With DFT-LDA, we obtain for polar orthorhombic (Pca21) Hf0.5Zr0.5O2 with Cr on 18.8% of the cation sites and compensating vacancies on 4.69% of the O sites (stress-free, one quasi-random Hf13Zr13Cr6O61 cell) an orientationally averaged static dielectric constant, clamped cell of 23.3, an εaa(0) at fixed strain, a being the long axis of 20.5, a static relative permittivity εr along the b axis at constant strain of 24.1 and a static relative permittivity εr along the polar c-axis at constant strain of 25.3.
Calculations on Ce-substituted Pca2₁ ZrO2, 12.5% of cation sites ((111) growth plane, -2% biaxial strain, disorder represented by a single quasi-random Zr28Ce4O64 supercell) with r2SCAN meta-GGA (remark: not checked against measurements) yield an orientationally averaged static dielectric constant, clamped cell of 28.5, an out-of-plane static relative permittivity of the film, strain-clamped of 29.5, a tr(ε∞)/3 of 5.29, an εaa(0) at fixed strain, a being the long axis of 22.9, a static relative permittivity εr along the b axis at constant strain of 28.6 and a static relative permittivity εr along the polar c-axis at constant strain of 33.9.
Calculations on Tm-doped m-Hf0.5Zr0.5O2 (P21/c), 18.8 cat% Tm, with 4.69% compensating O vacancies (fully relaxed, single Hf13Zr13Tm6O61 SQS) with HSE06 hybrid DFT yield an orientationally averaged static dielectric constant, clamped cell of 17.1, a smallest principal component of the clamped static dielectric tensor of 15.3, a middle principal static relative permittivity at fixed strain of 17.6 and a maximum principal static dielectric constant, strain-clamped of 18.5.
With r2SCAN+rVV10, we obtain for Ce-substituted Pca2₁ Hf0.5Zr0.5O2, 12.5% of cation sites ((001) growth plane, +2% biaxial strain, disorder represented by a single quasi-random Hf14Zr14Ce4O64 supercell) (remark: not checked against measurements) an orientationally averaged static dielectric constant, clamped cell of 28.1, an out-of-plane static relative permittivity of the film, strain-clamped of 29.8, a tr(ε∞)/3 of 5.17, an εaa(0) at fixed strain, a being the long axis of 23.4, a static relative permittivity εr along the b axis at constant strain of 31.2 and a static relative permittivity εr along the polar c-axis at constant strain of 29.8.